Computed values

When Si4 Ti3 W1 (No. 25) (-0.5% uniaxial strain along [001]) is calculated with PET-MAD-S 1.6 (machine-learned potential), the ΔE vs. the undeformed cell is 0.262 meV atom⁻¹ and the uniaxial normal stress (compression negative) is -0.604 GPa.
We ran PBEsol on indium monotelluride (No. 140) (remark: without LO-TO splitting) and found that its ω_max(Γ) is 183 1/cm.